DFT results

compound  symmetry  system  functional  work function [eV]
K₂MgCoH₆  P3̄m1  (112̄0) facet, 5.7 Å thick film  DFT-LDA  2.59
RuRh₃  P4/mmm  (110) facet, 3.8 Å thick film  r2SCAN meta-GGA  5.10
BaSr  P-3m1  (10-10) surface, 3.7 Å film  HSE06 hybrid DFT  2.36
Sc5ZrRh6  Cmmm  (010) surface, 13.5 Å film  r2SCAN meta-GGA  3.94
SrY₂S₃  P3̄m1  (112̄0) facet, 5.9 Å thick film  HSE06 hybrid DFT  2.27
Sr2Cu  I4/mmm  (100) surface, 9.5 Å film  r2SCAN meta-GGA  2.95
TiMoSi₄  C2/m  (001) facet, 21.2 Å thick film  r2SCAN meta-GGA  4.37
ScPtIn₂  Cmcm  (001) facet, 3.8 Å thick film  DFT (PBEsol)  4.00
Hf4GaGeC2  P-6m2  (11-20) surface, 4.9 Å film  HSE06 hybrid DFT  3.38
Y₄CoPd  C2/c  (110) facet, 12.7 Å thick film  HSE06 hybrid DFT  3.20
SnGeTe3  -  Al substituting for Ge in a sheet, 1 in 6  r2SCAN meta-GGA  4.99
TaPd  P4/mmm  (110) facet, 7.9 Å thick film  AM05  3.97
ZrV2Te6  C2/m  sheet, 2 layers  r²SCAN+D3(BJ)  5.27
ScAlGe  -  (100) film, about 8 Å thick (on the ordered crystal's own axes)  DFT-LDA  3.50
In₆Al₇  R3̄m  (101̄1) facet, 9.5 Å thick film  DFT (PBEsol)  4.03
Pd₂Cu  I4/mmm  (101) facet, 13.2 Å thick film  MGGAC  4.78
MgSc₄C₂S  P6̄m2  (112̄0) facet, 8.4 Å thick film  r²SCAN+D3(BJ)  3.20
NdSbTe  P4/nmm  (001) surface, 9.2 Å film  r²SCAN+SOC  5.17
Ag₂CrBr₆  R3̄  two-dimensional structure, 2-layer  r2SCAN meta-GGA  6.51
Zr₂FeSi₂  P4/mbm  (100) facet, 12.3 Å thick film  DFT-LDA  3.93
PtCu₆  R3̄m  (101̄1) facet, 10.4 Å thick film  r²SCAN+D3(BJ)  4.38
LaIrAl₂  Cmcm  (001) facet, 14.6 Å thick film  vdW-DF-C09  3.59
La₂Zn₂In  P4/mbm  (100) facet, 7.2 Å thick film  HSE06 hybrid DFT  2.63
delafossite CuGaO₂  R3̄m  (101̄0) facet, 4.3 Å thick film  DFT-LDA  5.80